According to DFT (r2SCAN), a (110) slab of BiSbO₃ in P2₁2₁2, No. 18 has an IP of 5.2 eV.
At the DFT (r2SCAN) level, a (10-11) slab of hafnium niobium oxide HfNb₃O₆ in R-3, No. 148 shows an IP of 4.4 eV.
At the r2SCAN+rVV10 level, a (010) slab of strontium platinum oxide Sr₂PtO₃ in Ama2, No. 40 shows an IP of 2.3 eV.
At the r2SCAN+rVV10 level, the (100) surface of Mg2Sn3Se8 in P213 shows an IP of 6.0 eV.
At the DFT (r2SCAN) level, a (001) slab of strontium calcium scandium oxide Sr₂CaSc₂O₆ in I4/mmm, No. 139 shows an IP of 4.2 eV.
According to r2SCAN+rVV10, a (102) slab of silver copper indium telluride AgCuIn₂Te₄ in I-42m, No. 121 has an IP of 5.0 eV.
According to DFT (r2SCAN), a (103) slab of La₄O₄TeSe in P4/mmm, No. 123 has an IP of 3.3 eV.
At the r2SCAN+rVV10 level, the (110) surface of CsAlTe2 in I-42d shows an IP of 5.2 eV.
According to DFT (r2SCAN), the (001) surface of Ba5SrMg2Si4O16 in P2/c has an IP of 5.4 eV.
At the DFT (r2SCAN) level, the (100) surface of Cu6HfWTe4Se4 in F-43m shows an IP of 4.6 eV.
According to r2SCAN+rVV10, a (001) slab of TiS₃ (titanium trisulfide) in P2₁/m, No. 11 has an IP of 5.6 eV.
At the DFT (r2SCAN) level, a (2-1-12) slab of Ca₇Bi₂TeI₆ in P-31m, No. 162 shows an IP of 4.1 eV.
At the r2SCAN+rVV10 level, a (010) slab of CdAlSbTe in Pmn2₁, No. 31 shows an IP of 5.0 eV.
According to r2SCAN+D4, the (010) surface of AsPSe3 in P21/c has an IP of 5.7 eV.
According to DFT (r2SCAN), the (100) surface of Mg3CdO4 in I4/mmm has an IP of 4.2 eV.
At the DFT (r2SCAN) level, a (2-1-12) slab of Sc₇As₃S₆ in P-31m, No. 162 shows an IP of 4.8 eV.
At the DFT (r2SCAN) level, a (001) slab of Be₂Sn₃Se₃S₃Cl₄ in P-1, No. 2 shows an IP of 6.5 eV.
At the r2SCAN+rVV10 level, the (20-1) surface of monoclinic Gd2O3 in C2/m shows an IP of 6.1 eV.
According to r2SCAN+U, the (110) surface of MgNiSi2O6 in P21/c has an IP of 7.2 eV.
At the DFT (r2SCAN) level, the (210) surface of TlBa2NbO6 in Fm-3m shows an IP of 5.3 eV.
According to DFT (r2SCAN), a (010) slab of Ba₆La₂Al₃IrO₁₅ in Cmc2₁, No. 36 has an IP of 1.2 eV.
At the DFT (r2SCAN) level, a (001) slab of radium titanium oxide Ra₃Ti₂O₇ in I4/mmm, No. 139 shows an IP of 3.0 eV.
According to DFT (r2SCAN), a (001) slab of Sr₃GeI₂ in C2/m, No. 12 has an IP of 3.6 eV.
According to r2SCAN+rVV10, a (10-14) slab of silver copper aluminum oxide AgCuAl₂O₄ in R-3m, No. 166 has an IP of 4.6 eV.
At the DFT (r2SCAN) level, the (001) surface of ScSbO3 in Pnma shows an IP of 5.4 eV.
At the DFT (r2SCAN) level, a (100) slab of FeSbO₄ (iron antimonate) in I4₁md, No. 109 shows an IP of 7.1 eV.
At the DFT (r2SCAN) level, a (110) slab of SnGe₂₅Si₁₄ in P-4, No. 81 shows an IP of 4.9 eV.
According to DFT (r2SCAN), a (010) slab of tin niobium oxide Sn₂Nb₂O₇ in C2/m, No. 12 has an IP of 5.4 eV.
At the r2SCAN+rVV10 level, a (0001) slab of palladium molybdenum sulfide PdMo₁₃S₂₆ in P-1, No. 2 shows an IP of 5.4 eV.
According to r2SCAN+rVV10, a (100) slab of CuPSe₂ in Pbcn, No. 60 has an IP of 5.2 eV.
At the r2SCAN+rVV10 level, a (001) slab of Ge₂TeSe in P2₁/m, No. 11 shows an IP of 4.3 eV.
At the r2SCAN+rVV10 level, a (01-16) slab of Sr₂Ca₅Cd₂Se₃S₆ in P-3m1, No. 164 shows an IP of 4.4 eV.